At the rev-vdW-DF2 level, the reaction Ru(C2H5)Cp(CO)2* → Ru(C2H5)Cp(CO)* + CO* on Ru(10-15) precovered with 11.8 H per nm² (periodic surface cell of 1.69 square nanometres) (remark: the saddle has no imaginary mode on a rigid slab) shows a Ru–C distance in the transition state, breaking bond of 2.44 Å, a net Bader charge of the adsorbate at the transition state of -0.51 e and a zero-point vibrational energy correction to the forward reaction barrier of -0.02 eV. At the r2SCAN on HSE06 geometries level, vanadium at the In position in bixbyite indium sesquioxide (charge +1, spin 1/2, on the In site with 6 O at a mean 2.19 Å, about C2 symmetry, nucleus: O with 1 V at 1.88 Å and 3 In at 2.26 to 2.38 Å, 1.88 Å from the atom with the most spin, mean of 2 alike) shows a quadrupolar coupling constant χ of oxygen-17 of -2.23 MHz and a local spin population from Voronoi analysis of -0.031 electrons. At the TASK on r2SCAN+rVV10 geometries level, a zero-bias junction of FE Hf<sub>0.5</sub>Zr<sub>0.5</sub>O<sub>2</sub>(001) (Pca2_1) with O-terminated RuO<sub>2</sub>(100) on both sides (8 cation planes thick, ordered alloy, rutile RuO2 strained to fit the film, abrupt single-domain model, polarization counted from cubic fluorite, with 1/2 O removed and 1/2 F added for each outermost cation at its top interface, at the bottom electrode) (remark: the same calculation in r2SCAN+rVV10 missed its lab check; an electrode reconstructed; sensitive to spin; includes any change in the interface's bonding) shows an electron barrier change ΔΦ<sub>n</sub> upon polarization switching (away from the electrode minus toward it) of 1.75 eV. At the BEEF-vdW on rev-vdW-DF2 geometries level, an ordered monolayer of the thiol C12H26S (R-SH → RS* + ½ H2, R = dodecyl) on (0001) face of bare cobalt (surface density 3.81 molecules per nm², 1 in each cell) (remark: this kind of calculation missed its lab check; such changes were mostly too negative) shows a coating-induced work function change of -1.62 eV. At the B3LYP-D4/C-PCM level, the aqueous cleavage of the Si-C bond of Si(OH)2F-CH2SiH3 (a cluster model of SiC or SiCO) by OH⁻ with N(CH3)4⁺ (3 further explicit waters, etchant at 1 mol/L, its parts already together, associative path) (remark: this method missed its lab check) shows a Gibbs energy change at 25 °C on going from the structure at the foot of the ωB97M-V barrier to the one at its top of 144.2 kJ/mol. According to rev-vdW-DF2, the band of the antisymmetric Zr-O stretch of OH bonded to In and Zr (mixed with the bend of OH bonded to In and Zr; one mode per cell) at the reacting site after the step O-ZrCl3* + H2O → O-ZrCl2(OH)* + HCl (earlier: ZrCl4 binds at O-H and loses Cl as HCl) on amorphous InGaZnO<sub>4</sub> surface carrying 6.9 × 10¹⁴ OH/cm² (slab model with a cell area of 1.2 nm²) (remark: one small patch, and a learned potential made the glass; other bonds also changed, which the equation doesn't show; the product may have lower forms) has a bond length averaged over the stretching bonds of 2.131 Å. At the r2SCAN meta-GGA level, the nearest metal to an H on metal at an O vacancy holding one H (charge +1) in a-In–Ga–Zn–O with cation ratio In:Ga:Zn = 1:1:4 (remark: such values missed their lab check; a learned potential made the glass; some sites include a lasting rearrangement of the glass) shows a maximum absolute ⁷¹Ga quadrupolar coupling constant C_Q among 8 sites where that atom is Ga of 30.9 MHz and a 1σ dispersion of the absolute quadrupole coupling constant C_Q of gallium-71 over 8 sites occupied by gallium of 9.4 MHz. According to HSE06 hybrid DFT, the point defect Hg<sub>Ge</sub> in rutile germanium oxide (charge -1, spin 1/2, about D2h symmetry, nucleus: Ge with 6 O at 1.86 to 1.91 Å, 5.77 Å from the atom with the most spin, mean of 2 alike) (remark: the isotropic part lacks core polarization) has an isotropic component of the germanium-73 hyperfine tensor of 0.84 MHz and an anisotropic ⁷³Ge hyperfine coupling constant b (A∥ = a + 2b) of -0.03 MHz. At the RPBE//rev-vdW-DF2 level, the reaction C2H5* + O* → CH3CH* + OH* on Ir(100) (remark: not checked against measurements) shows a ΔE<sub>rxn</sub> (species adsorbed separately) of -0.44 eV. According to r2SCAN+rVV10, the etch step (*Si)2SiF2 + Cl(g) → (*Si)SiClF2 + *Si• (Cl• breaking the Si-Si back bond; once the site has reacted with 1 F2) on Si(100)-(2×1), with one F on each dimer atom (1.18 nm² cell) (remark: the path was followed in a higher electronic state) has a length of the Si–Cl bond formed in the reaction, in the product geometry of 2.03 Å. At the HSE06 hybrid DFT level, Be on Ga's site next to a vacancy of Ga in wurtzite GaN [P63mc] (net spin 2 μB at charge -2 and 1 μB at charge -3) (remark: the pair isn't bound at some charges) shows a triple acceptor level (2-/3-) above E<sub>v</sub> of 2.15 eV and a triple acceptor level (2-/3-) below E<sub>c</sub> of 1.06 eV. At the ωB97X-D3(BJ) level, the reactant complex of the gas-phase reaction Mo(MeCp)(CO)(NO) + Si(OH)(OSiH3)3 → MoH(OSi(OSiH3)3)(MeCp)(CO)(NO) (singlet; second reactant: a molecular model of a lone silanol; surface modeled: silica) shows a relative entropy at 298 K and 1 bar (vs. separated reactants) of -229.5 J/(mol K), a length of the additional Mo-Si bond between the two reactants of 2.47 Å, a Mo-Si Mayer bond order (extra bond between the reactants) of 0.75, a length of the additional Mo-H bond between the two reactants of 1.72 Å, a Mo-H Mayer bond order (extra bond between the reactants) of 0.62 and a sum of Hirshfeld charges on the atoms of the first reactant of 0.22 e. At the optB88-vdW//rev-vdW-DF2 level, SiHI<sub>2</sub> on iPr-dad-precovered Co/Si-terminated CoSi(100) (0.6 iPr-dad/nm²) (1.56 nm² cell, iPr-dad: 1,4-diisopropyl-1,4-diazabutadiene) (remark: the same calculation in rev-vdW-DF2 missed its lab check on clean surfaces; an adsorbed state may be short-lived) shows a ΔE<sub>f</sub> (vs. HI(g), SiH<sub>4</sub>(g), H<sub>2</sub>(g)) of -3.92 eV. According to r2SCAN on r2SCAN+rVV10 geometries, a C atom (in C10H10LaO3; bonded to H and 2 C; C-C 1.38 to 1.42 Å) of the adsorbed product of the step O-La(C5H5)2* + O3 → O-La(C5H5)(C5H5O3)* (earlier: LaCp3 binds at O-H and loses Cp as CpH) on silanol-terminated SiO<sub>2</sub> (α-cristobalite, (101) face) with 4.9 single ≡Si–OH sites per nm² (areal coverage of 0.61 per square nanometer) (remark: the product may have lower forms; less sure, as electrons probably drifted into a level that the hole pulls down) has a Bader charge of C with the core hole (hole charge included) of -1.20 e and an adsorbate Bader electron gain in the core-hole state (overstates charge transfer) of 0.13. According to r2SCAN with a full core hole, an O atom (of a hydroxyl; neighbours Ga at 1.93 Å (which has 4 O), Ga at 1.98 Å (4 O); H at 0.975 Å; 0.98 Å from the defect) at interstitial H (charge +1; as a hydroxyl; nearest metals Ga at 2.4 Å, Ga at 2.5 Å, Zn at 2.8 Å, In at 3.4 Å and Zn at 3.5 Å) in a-In–Ga–Zn–O with cation ratio In:Ga:Zn = 1:3:6 (remark: such values missed their lab check; a learned potential made the glass) has an O K-edge onset energy relative to that of the same atom in the defect-free cell of 2.34 eV and a shift in the center of gravity of the O K-edge absorption relative to the same atom without the defect of 1.16 eV. According to PBEsol ΔSCF on r2SCAN+rVV10 geometries, a Ga atom (in CH4GaO; bonded to O and C, and to 2 O of the surface) of the adsorbed product of the step O-GaMe2* + H2O → O-GaMe(OH)* + CH4 (earlier: GaMe3 binds at O-H and loses Me as CH4) on hydroxylated β-Ga2O3(010), with 5.8 terminal OH and 5.8 bridging OH per nm² (coverage 0.73 per nm²) (remark: not checked against measurements; the product may have lower forms) has a Ga 2p3/2 core-level shift with respect to Ga bound to 3 C in gaseous Ga(CH3)3 of -0.32 eV. According to harmonic transition-state theory on optB88-vdW//rev-vdW-DF2, HCl(ad) → Cl(ad) + H(ad) on the Al-terminated Al<sub>3</sub>Ta(110) slab pre-dosed with 9.3 C per nm² (periodic surface cell of 1.4 square nanometres) (remark: the same calculation in rev-vdW-DF2 missed its lab check on clean surfaces' barriers; the layer has a lower arrangement that the search missed; the barrier may be far too high, as the path may not begin at the reactant's lowest pose; the surface itself rearranges; the layer rearranges into a higher form than its reference, and a lower one may exist; the search may have missed a lower arrangement of the layer; may include a further rebuilding of the surface; any barrier to entering the layer is left out) has a base-10 logarithm of the reaction probability per incident gas molecule at 300 °C, if not blocked by the layer of -2.6. At the r2SCAN+rVV10 level, a Si dangling bond back-bonded to two C and one O near the SiO<sub>2</sub>/3C-SiC(001) interface (0.8 Å into the 3C-SiC from interface 1, total charge 0, reaction: Si• + H2 → Si-H + H) (remark: one path at one site in one model; the products have a lower arrangement; the same calculation in HSE06 missed its lab check) shows a back-reaction barrier, E<sub>b</sub>,rev of 0.04 eV. According to r2SCAN meta-GGA, an O atom (bonded to 1 In, 1 Ga and 1 Zn; 3.24 Å from the defect) at an O vacancy holding one H (charge +1; as H on metal; the missing O was bonded to 1 In, 2 Ga and 1 Zn; nearest metals Ga at 1.8 Å, In at 2.0 Å, Ga at 2.6 Å, Zn at 3.1 Å and Ga at 3.2 Å) in a-In–Ga–Zn–O with cation ratio In:Ga:Zn = 3:2:1 (remark: such values missed their lab check; a learned potential made the glass; the sign means little, as η is near 1) has an oxygen-17 quadrupolar coupling C_Q of 4.50 MHz and an asymmetry η<sub>Q</sub> of the quadrupole coupling tensor of 0.94. At the LAK on r2SCAN geometries level, an O atom (bonded to 1 In, 1 Ga and 2 Zn; 3.85 Å from the defect) at interstitial H (charge -1; as a hydroxyl; nearest metals Ga at 2.1 Å, Ga at 2.3 Å, In at 2.4 Å, Zn at 2.7 Å and Zn at 3.2 Å) in a-In–Ga–Zn–O with cation ratio In:Ga:Zn = 2:3:1 (remark: such values missed their lab check; a learned potential made the glass; the structure isn't a minimum in HSE06; metals trap two of the electrons, and in HSE06 such forms are almost never as stable as charge +1) shows an oxygen-17 quadrupolar coupling C_Q of -4.52 MHz. At the HSE06 on r2SCAN geometries level, an In atom (bonded to 4 O and 1 H; to 5 O without the defect; 2.26 Å from the defect) at an O vacancy holding one H (charge +1; as H on metal; the missing O was bonded to 3 In and 1 Ga; nearest metals Ga at 1.7 Å, In at 2.4 Å, In at 2.4 Å, In at 2.8 Å and Zn at 3.5 Å) in a-In–Ga–Zn–O with cation ratio In:Ga:Zn = 5:1:6 (remark: such values missed their lab check, which had only other elements; a learned potential made the glass) shows a ¹¹⁵In quadrupolar coupling constant C_Q of -227 MHz. At the HSE06 hybrid DFT level, the Sc<sub>Mg</sub>–F<sub>O</sub> center in rock-salt magnesia (lowest-energy structure taken separately for each charge) (remark: the spin is unsure; not checked against measurements) shows a donor level (1+/0) above E<sub>v</sub> of 6.39 eV, a pressure coefficient of the (+1/0) transition level relative to the valence band maximum of 32 meV/GPa and a rate of change with pressure of E<sub>C</sub> − E<sub>T</sub> for the (+1/0) level of 32 meV/GPa. At the HSE06 on r2SCAN geometries level, a Zn atom (bonded to 4 O; to 5 O without the defect; 2.17 Å from the defect) at an O vacancy with one H 3.7 Å away (charge +1; as H on metal; the missing O was bonded to 3 In and 2 Zn; the metals nearest to the vacant site are Zn at 2.2 Å, In at 2.2 Å, In at 2.3 Å, In at 2.5 Å and Zn at 2.5 Å) in amorphous In-Ga-Zn oxide (In:Ga:Zn = 2:1:3) (remark: such values missed their lab check; a learned potential made the glass) shows a C_Q (e²qQ/h) of ⁶⁷Zn of 38.9 MHz. According to PBEsol on HSE06 geometries, the Zr<sub>Al</sub>–Zr<sub>Al</sub> center in α-aluminium oxide [R-3c] (charge -1, spin 1/2, about Ci symmetry, nucleus: Al with 6 O at 1.83 to 2.11 Å, 2.77 Å from the atom with the most spin, mean of 2 alike) (remark: the isotropic part lacks core polarization) has an isotropic hyperfine parameter a for ²⁷Al of 5.96 MHz and a ²⁷Al anisotropic hyperfine constant b (A∥ = a + 2b) of 0.74 MHz. According to LAK on r2SCAN geometries, an O atom (bonded to 4 Zn; 2.85 Å from the defect) at an O vacancy holding one H (charge +1; as H on metal; the missing O was bonded to 5 Zn; nearest metals Zn at 2.1 Å, Zn at 2.1 Å, Zn at 2.4 Å, Zn at 2.4 Å and Zn at 2.8 Å) in amorphous Ga-Zn oxide (Ga:Zn = 1:5) (remark: such values missed their lab check; a learned potential made the glass; the sign means little, as η is near 1) has an oxygen-17 quadrupolar coupling C_Q of -2.66 MHz. At the PBEsol (partly with r2SCAN force constants) + T-matrix level, the point defect W<sub>i</sub> in zinc-blende GeSi [F-43m] (ordered cell, neutral defect) (remark: not checked against measurements; from a small supercell, whose images affect the defect strongly; the real, disordered material conducts heat much less well; the force constants are rough) shows a ν<sub>res</sub>, lowest resonant scattering frequency of phonons, sharp or broad, from phase shifts of 4.2 THz. According to HSE06 hybrid DFT, a Si vacancy with added 2 H near the interface of pseudomorphic Si0.75Ge0.25 on Si(001) (3.4 Å on the silicon side of interface no. 1) (remark: one site in one model; not checked against measurements) has an E<sub>bind</sub>(2 H) referenced to free atoms, positive for binding, q = +2 for both initial and final states of 5.81 eV, an E<sub>bind</sub>(2 H) referenced to free atoms, positive for binding, q = +1 for both initial and final states of 5.99 eV, an E<sub>bind</sub>(2 H) referenced to free atoms, positive for binding, q = -1 for both initial and final states of 5.98 eV, an E<sub>bind</sub>(2 H) referenced to free atoms, positive for binding, q = -2 for both initial and final states of 5.55 eV and a binding energy vs. 2 free H atoms (bound if > 0), Fermi energy at the conduction-band minimum of Si<sub>0.75</sub>Ge<sub>0.25</sub> of 5.67 eV. At the PBEsol on HSE06 geometries level, the v<sub>P</sub>–Se<sub>P</sub> center in zinc-blende indium(III) phosphide (charge +1, spin 1/2, about C1 symmetry, nucleus: P with 4 In at 2.55 to 2.56 Å, 2.55 Å from the atom with the most spin) (remark: this charge is never the stable one) shows a local spin population from Voronoi analysis of 0.068 electrons. According to HSE06 hybrid DFT, an O dangling bond (backed by one Si) near the interface of SiO2 on Si0.5Ge0.5(001) strained to Si (5.3 Å into the amorphous SiO2 from interface 1, total charge 0, reaction: O-H + H′2 → O-H′ + HH′) (remark: one path at one site in one model; the reactants have a lower arrangement; this method missed its lab check) has an initial-state energy relative to the isolated neutral passivated site and gas-phase H<sub>2</sub> of 0.17 eV. According to r2SCAN on HSE06 geometries, the point defect Sb<sub>N</sub> in wurtzite aluminium nitride (charge -1, spin 1/2, about Cs symmetry, nucleus: N with 4 Al at 1.86 to 1.92 Å, 1.92 Å from the atom with the most spin, mean of 2 alike) has a C<sub>Q</sub>(¹⁴N) of -1.06 MHz and a local spin population from Voronoi analysis of 0.057 electrons. According to HSE06 hybrid DFT, interstitial-type O defect near the boundary of non-crystalline ZrO<sub>2</sub> on non-crystalline Al<sub>2</sub>O<sub>3</sub> (z = 2.7 Å into a-ZrO<sub>2</sub> (z = 0 at interface 1), bonding neighbors: q = +2, 1 Al + 1 O, and q = -2, 3 Al) (remark: one site in one model; shallow levels aren't counted; includes a wider rearrangement of the stack; the defect moves or rebonds away from this site; its depth differs with its charge) has a stable charge state at the VBM of amorphous ZrO<sub>2</sub> of 2 e and a stable defect charge for the Fermi level at the bottom of the conduction band of amorphous ZrO<sub>2</sub> of -2 e. At the harmonic transition-state theory on r2SCAN+rVV10//rev-vdW-DF2 level, the elementary step RhO(hfac)* → hfac* + RhO* over Rh(100) (hfac: hexafluoroacetylacetonate) (remark: the same calculation in rev-vdW-DF2 missed its lab check on barriers; an earlier saddle may be higher) shows a log10 of the forward rate constant in s⁻¹ at 200 °C of 7.1, a log10 of the forward rate constant in s⁻¹ at 300 °C of 8.0, a log10 of the forward rate constant in s⁻¹ at 400 °C of 8.7 and a log10(k<sub>rev</sub>/s⁻¹) at 300 °C, per site at unit coverages of 10.3.